- MgHN in Ama2, (110) surface, 7.0 Å film: mBEEF specific surface energy 1.01 J m-2
- HfSc3C2Sb2 in P3m1, #156, zirconium substituting for scandium (site 2 of 3), 1 of 12 replaced: DFT (PBEsol) density of states within about 0.4 eV of the Fermi energy 0.432 states/eV per atom
- Mg2ZrTi in P4mm, (110) surface, 10.5 Å film: HSE06 hybrid DFT vacuum work function 3.43 eV
- Bi2InTe4 in R-3m, #166, atomically thin sheet, 1 ML: vdW-DF-cx density of states within about 0.2 eV of the Fermi energy 0.515 states/eV per atom
- YZrN2 in P4/mmm: TM (remark: doubtful: it includes the strain energy of another functional's geometry) formation energy from the elements -1.84 eV per atom
- BaRhPt2Ga4 in R-3m, Cu substituting for Rh, 1 in 4: r2SCAN meta-GGA cell length a 4.279 Å, c lattice constant 29.20 Å, average distance from the dopant site to its 8 nearest neighbors 2.655 Å, relative change in volume per atom 0.575 %
- (10-10)-oriented Sn2FeY6 surface in P-62m, #189, 7.0 Å thin film: PBEsol+SOC vacuum work function 3.24 eV
- (10-10)-oriented Zn5Au surface in P-62m, #189, 12.4 Å thin film: r2SCAN meta-GGA average nearest-neighbor distance 2.616 Å, film thickness measured between the outermost atomic centers 10.76 Å, minimum nearest-neighbour distance 2.509 Å
- BiSnAu3In4 in P3m1, #156, zinc substituting for indium (site 4 of 4), 1 of 16 replaced: PET-MAD-S 1.6 (machine-learned potential) substitutional energy 0.29 eV
- PtNiCoSi3 in Pm, #6: rSCAN (remark: doubtful: it includes the strain energy of another functional's geometry) formation energy from the elements -0.44 eV per atom
- NbCrBa2O6 in Fm-3m, #225, neutral barium vacancy defect, 40-atom host supercell: r2SCAN meta-GGA (remark: not the ground state) mean radial displacement of the defect's first coordination shell (positive outward) 0.042 Å, maximum change in position of a host atom 0.134 Å
- (010)-oriented Au2NiLa2 surface in C2/m, #12, 8.0 Å thin film: AM05 calculated band-gap energy 0.00 eV
- SrZnAsF in P4/nmm, (100) surface, 4.1 Å film: HSE06 hybrid DFT calculated band-gap energy 1.65 eV
- Hf2ZrSnSe8 in P2/m, neutral Sn-on-Hf antisite (site 2 of 2), 24-atom cell, from the pure elements: rVV10 formation energy E_f 3.34 eV
- OsGa2 in Fddd, Al substituting for Ga, 1 in 24: HISS+SOC calculated maximum gap around the Fermi energy 1.431 eV, calculated energy separation between the highest filled and lowest empty states 1.431 eV
- (11-20)-oriented ordered Cd0.25Zn0.75S surface in R3m, #160, 9.6 Å thin film: HSE06 hybrid DFT average nearest-neighbor distance 2.328 Å, film thickness measured between the outermost atomic centers 8.601 Å, minimum nearest-neighbour distance 2.245 Å